Computed values

crystal & case & theory & remark & result \\
\hline
amorphous InGaO_x (In/Ga = 3/1) & 108 O atoms, pristine, quenched model 3 & r2SCAN & not checked against measurements; a learned potential made the glass & atom-to-atom spread (1σ) of the initial-state O 1s shift 0.33 eV; lowest initial-state O 1s BE shift relative to the site average -0.99 eV; highest O 1s binding energy shift from the atoms' average in the initial-state approximation 0.73 eV \\
amorphous 3:1:1 indium-gallium-zinc oxide & 98 O atoms, pristine, quenched model 3 & r2SCAN & not checked against measurements; a learned potential made the glass & atom-to-atom spread (1σ) of the initial-state O 1s shift 0.33 eV; lowest initial-state O 1s BE shift relative to the site average -0.61 eV; highest O 1s binding energy shift from the atoms' average in the initial-state approximation 0.94 eV \\
metal-insulator-metal stack (amorphous Al$_{2}$O$_{3}$, TiN(001) electrodes, O excess of 5.2 atoms/nm²) & mean line of the regular O atoms 3 to 5.5 Å from the metal in the amorphous Al2O3 in a stack & PBEsol on r2SCAN geometries & one small model of the interface; the stack has a lower, rebuilt form & standard deviation of per-atom O 1s shifts in the initial-state approximation 0.58 eV \\
SiO$_{2}$/Si(001) stack (structure 2) & mean line of the regular O atoms inside the amorphous SiO2 in a stack & PBEsol on HSE06 geometries & one small model of the interface & standard deviation of per-atom O 1s shifts in the initial-state approximation 0.11 eV \\
amorphous 1:2:1 indium-gallium-zinc oxide & 99 O atoms, pristine, quenched model 1 & r2SCAN & not checked against measurements; a learned potential made the glass & atom-to-atom spread (1σ) of the initial-state O 1s shift 0.34 eV; lowest initial-state O 1s BE shift relative to the site average -0.94 eV; highest O 1s binding energy shift from the atoms' average in the initial-state approximation 0.74 eV \\
amorphous 2:3:1 indium-gallium-zinc oxide & 102 O atoms, pristine, quenched model 2 & r2SCAN & not checked against measurements; a learned potential made the glass & atom-to-atom spread (1σ) of the initial-state O 1s shift 0.38 eV; lowest initial-state O 1s BE shift relative to the site average -1.10 eV; highest O 1s binding energy shift from the atoms' average in the initial-state approximation 1.00 eV \\
amorphous InGaZnO4 (cooled at 270 K/ps) & 96 O atoms, defect-free, quenched sample 1 & r2SCAN & not checked against measurements; a learned potential made the glass & atom-to-atom spread (1σ) of the initial-state O 1s shift 0.33 eV; lowest initial-state O 1s BE shift relative to the site average -0.66 eV; highest O 1s binding energy shift from the atoms' average in the initial-state approximation 0.82 eV \\
amorphous Al$_{2}$O$_{3}$ film on amorphous In$_{3}$GaZn$_{2}$O$_{8}$ & mean line of the regular O atoms inside the amorphous Al2O3 in a stack & PBEsol on HSE06 geometries & one small model of the interface & standard deviation of per-atom O 1s shifts in the initial-state approximation 0.40 eV \\